Relaxed structures from a DFT study of Mn on Al's site at the Al core of the perfect 60° dislocation in AlAs (F-43m)

They can include metastable forms and reference structures, such as a clean host or a free molecule. Learned potentials proposed many of the starting structures, and made any amorphous part.

The defect in the dipole's cell (Al287As288Mn, net moment 4 μB), relaxed in r2SCAN:
576
Lattice="18.933 -19.7561 -0.9002 22.6942 19.7561 0.4501 0 0 16.0645" pbc="T T T"
As 23.018 -3.707 -0.035
Al 18.332 -2.865 -0.037
Al 25.323 -2.876 -0.037
As 20.885 -6.979 0.143
Al 23.192 -6.169 0.11
As 16.089 -3.734 0.066
As 30.208 -3.597 0.086
As 20.652 -16.875 0.23
Al 23.032 -16.048 0.218
As 23.199 -13.579 0.237
Al 25.559 -12.795 0.241
As 25.603 -10.307 0.209
Al 27.943 -9.49 0.238
Al 20.955 -9.438 0.214
As 27.921 -6.985 0.161
Al 16.267 -6.176 0.221
Al 30.248 -6.109 0.209
Al 16.233 -15.942 0.288
As 16.332 -13.509 0.347
Al 18.633 -12.703 0.275
As 18.651 -10.254 0.272
Al 14.074 -9.468 0.402
As 14.008 -7.043 0.405
Al 11.614 -3.003 0.434
Al 32.618 -2.899 0.429
As 11.108 -0.623 0.355
As 11.786 -10.284 0.53
Al 9.456 -6.374 0.639
As 7.14 -7.075 0.749
As 40.369 -0.413 0.656
Al 35.942 0.729 0.705
As 9.441 -3.99 0.766
Al 30.497 0.644 0.812
As 36.638 3.052 0.84
Al 5.149 -2.849 0.902
As 32.671 -0.487 0.864
Al 34.504 7.063 0.929
Al 32.29 3.903 0.995
As 32.205 6.31 1.028
As 5.725 -0.434 1.096
Al 8.17 0.338 1.089
Al 1.154 0.455 1.081
As 8.853 2.751 1.135
As 30.052 3.024 1.112
Al 29.856 10.267 1.128
Al 11.362 3.454 1.243
As 11.335 6 1.223
Al 27.617 7.05 1.203
As 13.673 9.441 1.229
As 27.557 9.478 1.221
Al 25.516 3.723 1.341
As 25.355 6.172 1.295
Al 13.668 6.922 1.286
As 20.684 9.451 1.329
Al 16.014 10.279 1.303
Al 22.993 10.288 1.304
As 23.04 12.749 1.341
As 16.067 12.774 1.311
Al 25.347 13.605 1.3
As 16.262 2.843 1.412
As 23.262 2.857 1.444
Al 18.574 3.685 1.44
As 18.422 6.152 1.357
Al 20.732 6.985 1.35
Al 18.424 13.586 1.361
As 18.6 16.063 1.436
As 25.518 16.06 1.386
Al 20.984 16.898 1.44
As 14.415 -0.521 1.518
As 28.431 -0.381 1.613
Al 16.664 0.392 1.612
As 21.387 -0.431 1.692
Al 23.661 0.417 1.672
Al 21.803 -2.871 1.947
As 19.522 -3.7 1.994
As 26.595 -3.674 2.017
Al 28.929 -2.804 2.038
As 24.392 -6.985 2.134
Al 19.711 -6.154 2.145
Al 14.911 -2.907 2.055
Al 22.062 -12.741 2.249
As 22.108 -10.272 2.226
Al 24.436 -9.464 2.211
As 17.429 -6.987 2.231
Al 26.717 -6.156 2.153
As 17.224 -16.863 2.299
Al 19.564 -16.023 2.252
As 19.734 -13.562 2.28
As 29.12 -10.345 2.264
Al 17.507 -9.432 2.288
As 31.464 -6.92 2.254
Al 15.228 -12.687 2.378
As 15.221 -10.257 2.4
Al 12.858 -6.254 2.431
Al 33.833 -6.123 2.41
As 12.732 -3.837 2.423
As 33.93 -3.622 2.444
As 12.936 -13.456 2.478
Al 36.358 -2.84 2.521
Al 10.633 -9.53 2.562
As 10.6 -7.127 2.622
Mn 34.061 0.62 2.559
As 36.819 -0.376 2.727
Al 39.297 0.492 2.665
Al 6.048 -6.223 2.776
Al 8.433 -3.105 2.811
As 6.12 -3.788 2.886
As 33.325 2.987 2.949
Al 35.534 3.893 2.865
As 8.999 -0.732 3.113
As 2.259 -0.41 3.066
Al 4.652 0.437 3.096
As 5.238 2.864 3.122
Al 7.675 3.619 3.14
Al 31.06 7.071 3.058
As 31.008 9.485 3.113
Al 28.877 3.781 3.15
As 7.787 6.11 3.155
As 28.788 6.22 3.17
Al 10.163 6.887 3.214
Al 12.506 10.309 3.22
Al 26.418 10.312 3.231
As 12.669 2.73 3.281
As 14.892 6.125 3.315
Al 24.193 6.999 3.305
As 17.194 9.447 3.315
As 24.133 9.454 3.302
Al 19.522 10.277 3.336
As 26.437 12.75 3.291
Al 13.127 0.265 3.428
As 26.664 2.886 3.353
Al 14.999 3.639 3.384
Al 22.076 3.702 3.435
As 21.905 6.16 3.36
Al 17.223 6.967 3.353
As 19.579 12.749 3.358
Al 21.912 13.584 3.355
As 22.103 16.047 3.426
Al 24.447 16.913 3.407
As 19.79 2.863 3.467
Al 27.187 0.488 3.593
As 17.893 -0.434 3.663
As 24.924 -0.425 3.692
Al 20.166 0.415 3.658
As 23.025 -3.7 3.985
Al 18.331 -2.864 3.979
Al 25.333 -2.868 3.982
Al 23.194 -6.165 4.128
As 16.088 -3.733 4.083
As 30.324 -3.466 4.12
As 20.671 -16.874 4.246
Al 23.044 -16.042 4.234
As 25.619 -10.289 4.226
Al 20.948 -9.446 4.233
As 20.886 -6.983 4.161
As 27.962 -6.94 4.18
Al 16.267 -6.174 4.239
Al 30.295 -6.018 4.232
Al 16.146 -16.019 4.325
As 23.21 -13.572 4.254
Al 25.569 -12.782 4.257
Al 18.609 -12.732 4.297
As 18.642 -10.274 4.29
Al 27.961 -9.459 4.254
As 16.304 -13.568 4.372
Al 14.073 -9.465 4.424
As 14.007 -7.04 4.425
Al 11.613 -3.001 4.45
As 11.108 -0.621 4.372
Al 32.82 -2.717 4.476
As 11.784 -10.279 4.557
As 40.423 -0.419 4.622
Al 9.455 -6.371 4.654
As 7.139 -7.069 4.761
As 9.44 -3.988 4.782
As 33.281 -0.273 4.776
Al 35.816 0.509 4.822
As 36.531 2.901 4.843
Al 5.147 -2.85 4.918
Al 32.277 3.882 4.973
As 32.206 6.297 5.04
Al 34.499 7.069 4.953
As 5.717 -0.433 5.11
Al 8.165 0.339 5.104
Al 1.185 0.454 5.074
Al 29.852 10.274 5.134
As 8.852 2.752 5.152
As 30.014 3.07 5.162
As 11.335 6.001 5.24
Al 27.608 7.062 5.168
As 13.675 9.442 5.246
As 27.552 9.489 5.214
Al 11.361 3.454 5.26
As 25.352 6.173 5.302
Al 13.668 6.923 5.303
As 20.684 9.454 5.343
Al 16.018 10.276 5.313
Al 22.993 10.29 5.317
As 16.074 12.767 5.312
Al 25.346 13.605 5.315
As 16.263 2.845 5.428
Al 25.5 3.723 5.361
As 18.423 6.155 5.372
Al 20.733 6.987 5.365
As 23.037 12.753 5.355
Al 18.428 13.588 5.362
As 18.604 16.065 5.41
As 25.515 16.061 5.402
Al 20.991 16.897 5.434
As 14.414 -0.519 5.534
As 23.248 2.857 5.451
Al 18.575 3.688 5.453
Al 16.663 0.394 5.628
As 21.387 -0.433 5.691
As 28.341 -0.382 5.678
Al 23.662 0.417 5.65
As 19.519 -3.705 6.009
As 26.619 -3.663 6.031
Al 21.8 -2.873 5.961
As 24.402 -6.979 6.15
Al 14.911 -2.904 6.072
Al 28.964 -2.786 6.066
As 22.112 -10.271 6.242
Al 24.441 -9.458 6.225
As 17.425 -6.999 6.246
Al 19.707 -6.16 6.161
Al 26.728 -6.143 6.166
Al 30.296 0.902 6.184
As 17.234 -16.889 6.306
Al 19.565 -16.028 6.261
As 19.736 -13.568 6.296
Al 22.064 -12.74 6.263
As 29.125 -10.336 6.279
Al 17.497 -9.447 6.303
As 31.477 -6.906 6.268
Al 15.202 -12.719 6.392
As 15.21 -10.283 6.416
Al 12.859 -6.248 6.449
Al 33.854 -6.145 6.419
As 12.731 -3.831 6.44
As 34.014 -3.664 6.449
Al 36.436 -2.863 6.546
Al 10.632 -9.515 6.581
As 10.6 -7.115 6.641
As 37.026 -0.44 6.682
Al 39.39 0.443 6.654
Al 6.047 -6.224 6.793
Al 8.43 -3.104 6.827
As 6.117 -3.788 6.903
Al 35.549 3.81 6.88
As 35.603 6.235 6.941
Al 32.749 0.69 6.975
As 33.261 3.066 7.016
As 8.996 -0.731 7.128
As 2.252 -0.407 7.085
Al 4.648 0.437 7.115
As 5.241 2.864 7.14
Al 28.814 3.946 7.121
Al 31.051 7.099 7.053
As 31.007 9.51 7.122
Al 7.677 3.622 7.157
As 7.79 6.114 7.171
As 28.747 6.346 7.179
Al 10.165 6.893 7.23
Al 12.509 10.32 7.234
Al 26.422 10.304 7.244
As 12.671 2.731 7.298
As 14.895 6.125 7.331
Al 24.196 7.004 7.317
As 17.195 9.45 7.331
As 24.133 9.458 7.317
As 26.436 12.745 7.306
Al 13.126 0.266 7.444
As 26.656 2.892 7.362
Al 15.002 3.639 7.4
Al 22.073 3.702 7.45
As 21.908 6.161 7.375
Al 17.225 6.969 7.369
Al 19.523 10.282 7.351
As 19.575 12.757 7.371
Al 21.909 13.589 7.371
As 22.093 16.055 7.439
Al 24.441 16.916 7.422
As 19.788 2.863 7.481
Al 27.06 0.456 7.624
As 17.897 -0.434 7.676
As 24.825 -0.439 7.707
Al 20.172 0.415 7.666
As 23.022 -3.707 7.998
Al 18.33 -2.866 7.994
Al 25.329 -2.869 7.99
Al 23.191 -6.17 8.142
As 16.088 -3.735 8.098
As 30.367 -3.443 8.143
As 25.623 -10.285 8.242
Al 20.945 -9.45 8.247
As 20.883 -6.988 8.176
As 27.972 -6.929 8.195
Al 30.311 -6.01 8.249
As 20.667 -16.876 8.262
Al 16.161 -16.036 8.33
Al 23.042 -16.042 8.251
As 23.21 -13.572 8.27
Al 25.57 -12.779 8.273
Al 18.606 -12.738 8.31
As 18.639 -10.281 8.304
Al 27.965 -9.452 8.27
Al 16.267 -6.177 8.254
As 16.303 -13.582 8.381
Al 14.073 -9.468 8.436
As 14.008 -7.042 8.439
As 11.105 -0.618 8.387
Al 11.611 -2.998 8.467
Al 32.914 -2.803 8.469
As 11.787 -10.281 8.566
Al 9.453 -6.367 8.672
As 40.431 -0.424 8.674
Al 36.056 0.433 8.729
As 7.138 -7.069 8.78
As 9.438 -3.984 8.799
As 33.75 -0.462 8.811
Al 5.142 -2.85 8.934
As 36.559 2.861 8.854
Al 32.187 3.981 9.02
Al 34.499 7.067 8.961
As 5.715 -0.433 9.127
Al 8.164 0.339 9.121
Al 1.187 0.449 9.108
As 29.914 3.197 9.12
As 32.183 6.374 9.06
As 8.854 2.752 9.168
Al 27.597 7.083 9.218
As 27.547 9.505 9.247
Al 29.853 10.273 9.156
Al 11.362 3.455 9.275
As 11.337 6.002 9.255
As 25.346 6.181 9.323
Al 13.67 6.923 9.318
As 13.677 9.443 9.26
Al 16.021 10.273 9.334
Al 22.994 10.292 9.335
As 16.078 12.762 9.339
Al 25.344 13.604 9.331
Al 30.382 0.851 9.418
As 16.266 2.845 9.444
Al 25.494 3.733 9.365
As 18.425 6.156 9.389
Al 20.736 6.989 9.381
As 20.683 9.458 9.36
As 23.033 12.756 9.372
Al 18.433 13.577 9.391
As 25.509 16.062 9.419
As 14.416 -0.519 9.549
As 23.244 2.861 9.471
Al 18.578 3.687 9.472
As 18.621 16.049 9.46
Al 21.001 16.893 9.467
As 28.309 -0.366 9.648
Al 16.666 0.393 9.642
As 21.367 -0.436 9.716
Al 23.632 0.42 9.685
As 19.516 -3.709 10.023
As 26.615 -3.661 10.04
Al 21.795 -2.875 9.973
Al 14.912 -2.905 10.087
Al 28.952 -2.762 10.053
Al 24.439 -9.46 10.24
As 24.4 -6.981 10.164
Al 19.704 -6.163 10.175
Al 26.727 -6.143 10.178
As 17.233 -16.895 10.326
Al 19.563 -16.03 10.279
As 19.732 -13.57 10.311
Al 22.061 -12.742 10.278
As 22.11 -10.273 10.257
As 29.124 -10.339 10.294
Al 17.494 -9.452 10.316
As 17.422 -7.003 10.26
As 31.475 -6.913 10.287
Al 15.198 -12.728 10.398
As 15.207 -10.29 10.427
Al 33.852 -6.158 10.45
Al 12.858 -6.25 10.462
As 12.731 -3.832 10.454
As 34.005 -3.678 10.515
Al 10.631 -9.519 10.593
Al 36.434 -2.866 10.583
As 10.599 -7.119 10.654
Al 39.382 0.436 10.714
Al 32.594 0.686 10.653
Al 6.046 -6.223 10.81
Al 8.429 -3.102 10.844
As 37.007 -0.44 10.768
As 6.116 -3.787 10.919
Al 35.522 3.792 10.861
As 35.599 6.219 10.942
As 33.239 3.035 10.968
As 8.996 -0.73 11.145
As 2.256 -0.41 11.116
Al 4.649 0.436 11.136
Al 31.043 7.101 11.098
As 5.241 2.863 11.155
Al 7.677 3.621 11.173
Al 28.791 3.902 11.164
As 7.79 6.113 11.186
As 28.75 6.313 11.215
Al 10.165 6.89 11.245
As 31.004 9.51 11.151
Al 12.509 10.313 11.249
As 12.671 2.73 11.313
As 14.896 6.123 11.345
Al 24.195 7.003 11.342
As 24.132 9.458 11.337
Al 26.418 10.313 11.273
As 26.434 12.752 11.327
As 26.627 2.901 11.389
Al 15.002 3.637 11.416
As 21.907 6.163 11.395
Al 17.226 6.967 11.387
As 17.196 9.447 11.352
Al 19.524 10.28 11.373
As 19.576 12.754 11.403
Al 21.909 13.587 11.395
Al 24.441 16.913 11.446
Al 13.128 0.265 11.459
As 19.792 2.864 11.503
Al 22.078 3.704 11.474
As 22.094 16.051 11.473
Al 27.084 0.489 11.611
As 17.892 -0.435 11.696
As 24.849 -0.432 11.719
Al 20.164 0.415 11.691
As 23.015 -3.707 12.009
Al 18.33 -2.867 12.009
Al 25.319 -2.869 11.996
As 16.088 -3.736 12.113
As 30.315 -3.471 12.146
As 20.88 -6.989 12.19
As 27.958 -6.945 12.208
Al 23.188 -6.172 12.154
As 20.671 -16.876 12.277
Al 16.149 -16.034 12.337
Al 23.044 -16.044 12.266
As 23.209 -13.574 12.284
Al 25.568 -12.784 12.288
Al 18.601 -12.739 12.324
As 18.636 -10.281 12.319
As 25.618 -10.292 12.257
Al 20.943 -9.452 12.262
Al 27.96 -9.464 12.285
Al 16.266 -6.178 12.268
Al 30.292 -6.031 12.262
As 16.294 -13.581 12.394
Al 14.071 -9.47 12.447
As 11.107 -0.619 12.403
As 14.007 -7.044 12.452
Al 11.613 -3 12.482
Al 32.812 -2.801 12.492
As 11.785 -10.288 12.576
Al 9.455 -6.369 12.687
As 33.389 -0.361 12.72
As 40.427 -0.425 12.723
Al 35.866 0.477 12.733
As 7.138 -7.066 12.798
As 9.439 -3.986 12.813
As 36.529 2.872 12.853
Al 5.145 -2.851 12.953
Al 32.247 3.91 13.024
Al 34.498 7.06 12.964
As 5.715 -0.434 13.148
Al 8.163 0.338 13.139
Al 1.184 0.451 13.136
As 29.968 3.147 13.137
As 32.197 6.317 13.078
As 8.851 2.751 13.184
Al 27.601 7.072 13.244
Al 29.851 10.277 13.179
Al 11.361 3.452 13.291
As 11.335 5.998 13.27
As 25.349 6.175 13.348
Al 13.669 6.918 13.333
As 13.676 9.435 13.273
As 27.55 9.496 13.267
Al 25.507 3.726 13.417
As 18.424 6.155 13.407
Al 20.735 6.986 13.402
As 20.684 9.453 13.38
Al 16.019 10.269 13.355
Al 22.994 10.291 13.354
As 16.074 12.759 13.368
As 23.036 12.753 13.393
Al 18.427 13.583 13.419
Al 25.346 13.604 13.354
As 25.513 16.06 13.44
As 16.265 2.844 13.462
As 23.254 2.86 13.497
Al 18.578 3.687 13.49
As 18.6 16.059 13.509
Al 20.989 16.894 13.497
As 14.416 -0.52 13.566
As 21.378 -0.434 13.733
As 28.249 -0.417 13.662
Al 16.665 0.393 13.662
Al 23.647 0.419 13.699
As 19.518 -3.705 14.04
Al 21.798 -2.874 13.991
Al 30.148 0.953 14.04
As 26.58 -3.683 14.05
Al 14.912 -2.906 14.103
Al 28.913 -2.825 14.071
As 24.386 -6.991 14.178
Al 19.706 -6.16 14.191
Al 26.71 -6.165 14.191
As 17.227 -16.887 14.333
Al 19.56 -16.029 14.286
As 19.732 -13.568 14.323
Al 22.06 -12.744 14.291
As 22.105 -10.276 14.271
As 29.119 -10.348 14.31
Al 24.434 -9.468 14.255
Al 17.497 -9.445 14.331
As 17.424 -6.998 14.276
As 31.465 -6.931 14.296
Al 15.201 -12.715 14.412
As 15.208 -10.279 14.441
Al 12.86 -6.252 14.478
Al 33.834 -6.139 14.462
As 12.732 -3.834 14.47
As 33.943 -3.644 14.534
Al 10.635 -9.522 14.607
Al 36.378 -2.839 14.619
As 10.601 -7.121 14.668
Al 39.302 0.454 14.717
Al 6.048 -6.224 14.829
As 36.862 -0.384 14.775
Al 32.651 0.663 14.828
As 6.12 -3.789 14.936
Al 8.433 -3.105 14.86
Al 35.57 3.817 14.886
As 33.293 2.999 15.013
As 35.597 6.24 14.956
As 2.252 -0.408 15.14
Al 31.061 7.089 15.11
As 8.999 -0.733 15.16
Al 4.647 0.436 15.156
As 5.237 2.863 15.174
Al 7.674 3.618 15.19
Al 28.875 3.894 15.224
As 7.786 6.109 15.203
As 28.768 6.303 15.235
As 31.011 9.5 15.162
As 12.669 2.729 15.329
Al 10.162 6.884 15.26
Al 12.507 10.301 15.261
Al 26.422 10.302 15.294
As 26.439 12.743 15.345
As 26.691 2.879 15.414
Al 15 3.637 15.432
As 14.893 6.123 15.363
As 21.909 6.159 15.412
Al 17.223 6.966 15.404
Al 24.196 7.003 15.361
As 17.194 9.447 15.371
As 24.134 9.455 15.354
Al 19.522 10.277 15.389
As 19.578 12.75 15.419
Al 21.91 13.586 15.412
Al 13.127 0.264 15.476
As 19.791 2.862 15.519
Al 22.077 3.7 15.493
As 22.097 16.049 15.491
Al 24.442 16.915 15.463
As 17.898 -0.433 15.714
Al 20.174 0.415 15.71
Al 27.079 0.436 15.682
As 24.836 -0.443 15.751
